Calculated properties

Calculations on Zr4Ni3Ir in Pmm2 with DFT-LDA yield a modulus of rigidity (G) of 43 GPa and a Young's modulus (Y) of 118 GPa.
With r2SCAN meta-GGA, we obtain for monoclinic Zn₇La₈C₈Sb in #8 a modulus of rigidity (G) of 26 GPa and a Young's modulus (Y) of 70 GPa.